Computed values

MnNi3Zn2 (P-3m1); hybrid DFT (HSE06); net moment: 0.94 μB/atom
Fe2Co2PtNi (P-3m1), (10-10) surface, 10.5 Å film; WC; net moment: 1.66 μB/atom
FePtCu (100) surface (Imm2), 6.7 Å film; AM05; net moment: 1.13 μB/atom
VH4O2Cl2 (C2/m); PBEsol+SOC (remark: not the ground state); net moment: 0.33 μB/atom
TiVIn (I4mm); hybrid DFT (HSE06); net moment: 0.61 μB/atom
IrCo5Ni (I4mm); BEEF-vdW; net moment: 1.25 μB/atom
Ca2RuCuO6 (R3); PBEsol+SOC; net moment: 0.10 μB/atom
FeCuO3 (0001) surface (R-3), 9.1 Å film; DFT (PBEsol) (remark: not the ground state); net moment: 0.57 μB/atom
Rh6CoPt2, (100) film, about 11 Å thick (on the ordered crystal's own axes); DFT (r2SCAN); net moment: 0.70 μB/atom
VSn2S2Se4 (Cm), sheet, 1 layer; r²SCAN+D3(BJ); net moment: 0.11 μB/atom
CrPt3 (P6_3/mmc); DFT (r2SCAN); net moment: 0.79 μB/atom; vs measured: CrPt3 (Cu3Au type, Pm-3m): saturation moment per atom = 0.545 μB (0 K, ordered state)
FePd2Au (110) surface (P4/mmm), 3.9 Å film; HSE12s; net moment: 1.00 μB/atom